DFT results

| Compound | Symmetry | Case | Functional | Remark | Result |
|---|---|---|---|---|---|
| InGaZnO4 (amorphous, low density, 5.24 g/cm³) | - | O atom (bonded to 2 Ga and 1 Zn; 3.67 Å from the defect) at interstitial H (charge -1; as H on metal; nearest metals In at 1.7 Å, Ga at 2.7 Å, Zn at 3.0 Å, Zn at 3.3 Å and Ga at 3.5 Å) | DFT-r2SCAN | such values missed their lab check; a learned potential made the glass; usually not the lowest form at this charge | ¹⁷O QCC (C_Q) 4.89 MHz; quadrupolar asymmetry 0.71 |
| the gas-phase ion-pair formation e⁻ + RuI2(CO) → RuI2⁻ + CO⁺ + e⁻ | - | - | CCSD(T)//ωB97X-D3(BJ) | not checked against measurements | thermodynamic threshold energy at 0 K 12.53 eV |
| CH3CC on Si-terminated NiSi2(111) | - | - | rev-vdW-DF2 | - | minimum bond length from adsorbed-species carbon to surface silicon 1.84 Å; minimum bond length from adsorbed-species carbon to surface nickel 2.02 Å; d_max(C-C) within the adsorbate 1.49 Å; d_C–H of the adsorbed species 1.10 Å |
| gas-phase dissociative electron attachment e⁻ + SeH(iPr) → Se(iPr)⁻ + H | - | - | PBE0-D3(BJ)//ωB97X-D3(BJ) | not checked against measurements | thermodynamic threshold energy at 0 K 1.35 eV |
| α-GaN | - | Cd-on-Ga substitution paired with the H interstitial (Cd_Ga–H_i), charge 0, Cs symmetry, local vibrational mode: the highest of 4, mainly a stretch of N-H | DFT-r2SCAN | - | wave number within the harmonic approximation 3310 cm⁻¹; wavenumber ν̃ in the harmonic approximation for ²H on the defect's H site 2415 cm⁻¹; harmonic vibrational frequency with one ¹⁴N atom 1.02 Å from the defect's H replaced by ¹⁵N 3303 cm⁻¹ |
| (Na, Sc) co-doped layered hexagonal ZnO with 4.17% Na and 4.17% Sc on the cation sites, layers held flat | - | fully relaxed, single Zn44Na2Sc2O48 SQS | DFT-PBEsol | not checked against measurements | unit-cell edge length a 3.434 Å; c 4.479 Å |
| amorphous In-Ga-Zn oxide (In:Ga:Zn = 5:1:3) | - | O atom (of a hydroxyl; neighbours Ga at 1.96 Å (which has 4 O), In at 2.27 Å (6 O), In at 2.30 Å (6 O); H at 1.001 Å; 1.0 Å from the defect) at interstitial H (charge +1; as a hydroxyl; nearest metals Zn at 2.4 Å, In at 2.6 Å, Ga at 2.6 Å, In at 2.8 Å and In at 3.1 Å), 1 eV broadening, energy scale calibrated to ZnO's measured peak | r²SCAN with a full core hole | not checked against measurements; a learned potential made the glass | O K-edge XAS peak cross-section (1st of 2 peaks) 1.05 Mb; oxygen K-edge photoabsorption cross section at peak 2 of 2 1.39 Mb |
| isolated neutral Fe–Te atom pair | - | lowest-energy state found, ratio of the interatomic potential to the unscreened nuclear repulsion | scalar-relativistic r²SCAN | not checked against measurements | screening function Φ(R = 1.3 Å) 0.00281; screening function Φ(R = 1.4 Å) 0.00193; screening function Φ(R = 1.5 Å) 0.00127; screening function Φ(R = 1.6 Å) 0.000773; screening function Φ(R = 1.8 Å) 0.000147; screening function Φ(R = 2 Å) -0.000169 |
| cubic BAs | F-43m | Ti-on-B substitution (TiB), 1 × 10²⁰ cm⁻³ neutral defects, each with 1 unpaired electron and Ti off the site, effectively an interstitial with an adjacent vacancy | r²SCAN + T-matrix and Boltzmann transport | this method missed its lab check; leaves out scattering by the defect's spin or reorientation; rough, as its electronic state depends on the k-points | loss of lattice thermal conductivity (LTC) at 300 K 94 %; 300 K thermal resistivity rise due to defects 12 m K/kW |
| the gas-phase dissociative ionization e⁻ + BMe2(O2CH) → BMe2 + O2CH⁺ (rearranged) + 2 e⁻ | - | - | CCSD(T)//ωB97X-D3(BJ) | not checked against measurements | thermodynamic threshold energy at 0 K 13.24 eV |
| gas-phase reaction Ru(C2H5)Cp(CO)2 + Si(NH2)4 → Ru(NHSi(NH2)3)Cp(CO)2 + C2H6 | - | second reactant: a molecular model of an amino group; surface modeled: silicon nitride | transition-state theory with Eckart tunneling on PBE0-D3(BJ)//ωB97X-D3(BJ) | not checked against measurements; another of the model's groups binds in the highest saddle, which may lie too low | log10 k_HPL at 100 °C (k in cm³/molecule/s) -36.3; log10 k_HPL at 200 °C (k in cm³/molecule/s) -32.2; log10 k_HPL at 300 °C (k in cm³/molecule/s) -29.4; log10 k_HPL at 400 °C (k in cm³/molecule/s) -27.5 |
| sinoite (Si2ON2) | - | Ca-on-Si substitution (CaSi) | DFT-r2SCAN | this charge state isn't settled | nearest-neighbor Ca-O distance (charge state -2) 2.08 Å; Δr(Ca) from the lattice site, q = -2 0.44 Å |
| gas-phase electron-impact dissociative ionization Sb(OH) + e⁻ → OH⁺ + Sb + 2e⁻ | - | - | B2GP-PLYP-D3(BJ)//ωB97X-D3(BJ) | not checked against measurements | thermodynamic threshold energy at 0 K 15.96 eV |
| Os2Al3 | I4/mmm | vacancy on the Os sublattice (VOs) | RPBE + dilute-defect thermodynamics | the same calculation in r2SCAN missed its lab check on diffusion in compounds; uses lower magnetic states in which it wasn't relaxed | apparent defect formation energy at 300 °C, stoichiometric composition 1.66 eV; apparent defect formation energy at 300 °C, 0.2 at.% excess Al 0.89 eV; apparent defect formation energy at 300 °C, 0.2 at.% excess Os 2.43 eV |
| gas-phase reaction Rh(Me-amd)(CO)2 + NH3 → Rh(NH2)(CO)2 + HMe-amd | - | Me-amd: N,N'-dimethylacetamidinato | CCSD(T)//PBE0-D3(BJ) | not checked against measurements; the saddle lies below the separated products; the reactants first form a complex; the barrier from the reactants' complex may be much higher | one-step activation enthalpy at 298 K relative to the separated reactants -9.0 kJ mol⁻¹ |
| MoSi2 | I4/mmm | free-standing 0.68 nm thick (110) film, 3 atomic layers, 300 K, current along [1-10] | PBEsol + non-self-consistent spin-orbit coupling on rescaled r²SCAN geometries | not checked against measurements | width-normalized ballistic conductance 5.64 G₀/nm; area-normalized ballistic conductance 0.645 ×10¹⁵ S/m²; conductance per unit cross section relative to bulk in the ballistic limit 5.33; conductivity relative to bulk at the same constant relaxation time 4.01 |
| 2-atom Sn cluster on the bare, p(2×2)-reconstructed Si(100) surface with buckled dimers | - | minimum-energy configuration found, non-reacted with the surface | HSE06+D3(BJ)//r²SCAN+rVV10 | the same calculation in r2SCAN+rVV10 missed its lab check; the program warned about an electronic state | mean adsorption energy per atom relative to free atoms (positive = exothermic) 3.73 eV |
| amorphous In-Ga-Zn oxide (In:Ga:Zn = 3:1:1) | - | O atom (neighbours Ga at 1.96 Å (which has 3 O), In at 2.15 Å (4 O), In at 2.23 Å (5 O), In at 2.35 Å (6 O); 2.56 Å from the defect) at an O vacancy holding one H (charge 0; as H on metal; the missing O was bonded to 3 In and 1 Ga; nearest metals Ga at 1.6 Å, In at 2.3 Å, In at 2.5 Å, In at 3.6 Å and Ga at 3.8 Å) | DFT-r2SCAN | not checked against measurements; a learned potential made the glass; it may ionize in a larger cell; this form is never the stable one in HSE06 | ¹⁷O Fermi contact term -122 MHz; smallest-magnitude principal value of the ¹⁷O hyperfine tensor -111 MHz; principal value of A(¹⁷O) with the second-largest magnitude -111 MHz; principal value of A(¹⁷O) with the largest magnitude -145 MHz |
| CH3CHCH2 adsorbed on the N/Ti-terminated TiN(100) surface | - | - | detailed balance with unit sticking on rev-vdW-DF2 | this method missed its lab check on binding energies | log10 of the rate constant for desorption in s⁻¹ at 200 °C 11.4; log10 of the rate constant for desorption in s⁻¹ at 300 °C 12.2; log10 of the rate constant for desorption in s⁻¹ at 400 °C 12.7 |
| a-SiO2 with an OH site density of 4.1 sites/nm² | - | isopropoxodimethylaluminium adsorbed, 1.45 nm² periodic slab, gas held at 10 Pa | transition-state theory on HSE06-D3(BJ)//r²SCAN+rVV10 | not checked against measurements; one patch of a glass that a learned potential made; the reference surface relaxed to a lower form; the slab has a lower form | log10 of the equilibrium fractional coverage by the intact molecule at 250 °C, ignoring reactions -0.1 |
| gas-phase DEA channel NbF5(NH3) + e⁻ → NbF4(NH3)⁻ (as loosely bound fragments) + F | - | - | PBE0-D3(BJ)//ωB97X-D3(BJ) | not checked against measurements | thermodynamic threshold energy at 0 K 4.72 eV |
| a-In–Ga–Zn–O with cation ratio In:Ga:Zn = 5:1:6 | - | O atom (bonded to 2 In and 2 Zn; 2.43 Å from the defect) at an O vacancy (charge +2; the missing O was bonded to 2 In and 2 Zn; nearest metals In at 2.2 Å, Zn at 2.2 Å, Zn at 2.2 Å, In at 2.3 Å and Zn at 3.6 Å) | LAK on r²SCAN geometries | such values missed their lab check; a learned potential made the glass; includes a lasting rearrangement of the glass; the sign means little, as η is near 1 | ¹⁷O QCC (C_Q) 2.18 MHz |
| P impurity at the fcc Ir Σ9 (221)[1-10] symmetric tilt GB | - | interstitial, 4.51 solute atoms/nm² | PBEsol + Landauer transport | the same calculation in r2SCAN missed its lab check on pure metals' clean boundaries; may not be converged | segregation-induced change in GB specific resistance 0.059 fΩ m²; Sharvin-corrected specific resistance 0.669 fΩ m²; mean electron reflection probability 56.9 %; G/A (Landauer) 0.8507 ×10¹⁵ S/m² |
| the gas-phase dissociative electron attachment e⁻ + CoH(CO)2 → Co(CO)2 + H⁻ | - | - | ωB97M-V//ωB97X-D3(BJ) | not checked against measurements; the double hybrid and the other functionals disagree | thermodynamic threshold energy at 0 K 1.48 eV |